r2SCAN meta-GGA gives V6GeSi [Pm-3] a 3d-projected local density of states at the Fermi level per eV per vanadium atom of 1.34, a 4s-projected local density of states at the Fermi level per eV per germanium atom of 0.016, a 4p-projected local density of states at the Fermi level per eV per germanium atom of 0.17 and a 3p-projected local density of states at the Fermi level per eV per silicon atom of 0.17.